{"compound": "Th₂CTe", "space_group": "R3̄m", "method": "r²SCAN", "density [g/cm³]": 10.02, "energy above competing phases [meV/atom]": -104, "cohesive energy [eV/atom]": 6.43, "states at Fermi level [per eV per atom]": 0.14}
{"compound": "Zn₂SnSiAs₄", "space_group": "I4̄", "method": "r²SCAN", "density [g/cm³]": 5.14, "energy above competing phases [meV/atom]": 7, "cohesive energy [eV/atom]": 3.06}
{"compound": "Sr₄GeSi₃O₈(OH)₈", "space_group": "P2", "method": "r²SCAN", "density [g/cm³]": 3.63, "energy above competing phases [meV/atom]": 7, "cohesive energy [eV/atom]": 5.09}
{"compound": "KCuSc2Se4", "space_group": "Cmcm", "method": "r2SCAN+rVV10", "density [g/cm³]": 4.66, "cohesive energy [eV/atom]": 4.62}
{"compound": "La", "space_group": "Fm3̄m", "method": "r2SCAN+rVV10", "density [g/cm³]": 6.24, "energy above competing phases [meV/atom]": 66, "cohesive energy [eV/atom]": 4.16, "states at Fermi level [per eV per atom]": 1.37, "experiment": "La (P63/mmc): cohesive energy = 103.1 kcal/mol (298 K); La (hexagonal, P63/mmc): density = 6.15 g/cm³"}
{"compound": "Ba2Ge5N8", "space_group": "Pmn21", "method": "r2SCAN+rVV10", "density [g/cm³]": 5.79, "energy above competing phases [meV/atom]": -30, "cohesive energy [eV/atom]": 4.78}
{"compound": "barium indium nitride (Ba₃InN₃)", "space_group": "P6₃/m", "method": "r²SCAN", "density [g/cm³]": 5.60, "energy above competing phases [meV/atom]": 149, "cohesive energy [eV/atom]": 3.78}
{"compound": "Co8Ir15Zn9", "space_group": "P3m1", "method": "r²SCAN", "density [g/cm³]": 15.34, "energy above competing phases [meV/atom]": 48, "cohesive energy [eV/atom]": 5.02, "states at Fermi level [per eV per atom]": 0.55}
{"compound": "Sb₃AsTe₆", "space_group": "P2₁/m", "method": "r2SCAN+rVV10", "density [g/cm³]": 5.96, "energy above competing phases [meV/atom]": 42, "cohesive energy [eV/atom]": 2.70}
{"compound": "Y₂Sc₂SnSiO", "space_group": "P4/nmm", "method": "r²SCAN", "density [g/cm³]": 4.58, "energy above competing phases [meV/atom]": 247, "cohesive energy [eV/atom]": 5.18, "states at Fermi level [per eV per atom]": 0.24}
{"compound": "Ti3MoGa4", "space_group": "I4/mmm", "method": "GGA-PBEsol", "density [g/cm³]": 7.22, "energy above competing phases [meV/atom]": 66, "states at Fermi level [per eV per atom]": 0.65}
{"compound": "Zn2AsCl", "space_group": "I-42d", "method": "r2SCAN+rVV10", "density [g/cm³]": 4.38, "energy above competing phases [meV/atom]": 45, "cohesive energy [eV/atom]": 2.55}
{"compound": "ordered In₀.₇₅Ga₀.₂₅Bi", "space_group": "P4̄3m", "method": "r2SCAN+rVV10", "density [g/cm³]": 8.02, "energy above competing phases [meV/atom]": 85, "cohesive energy [eV/atom]": 2.59, "states at Fermi level [per eV per atom]": 0.55}
{"compound": "Ca₃Cd₂As₂Se₂", "space_group": "R3̄m", "method": "r2SCAN+rVV10", "density [g/cm³]": 4.85, "energy above competing phases [meV/atom]": 12, "cohesive energy [eV/atom]": 3.75}
{"compound": "Ti4WN5", "space_group": "I4/m", "method": "r²SCAN", "density [g/cm³]": 7.68, "energy above competing phases [meV/atom]": 90, "states at Fermi level [per eV per atom]": 0.41}
{"compound": "copper tungsten oxide (Cu₂WO₄)", "space_group": "Pbcn", "method": "r²SCAN", "density [g/cm³]": 7.03, "energy above competing phases [meV/atom]": 24, "cohesive energy [eV/atom]": 5.39}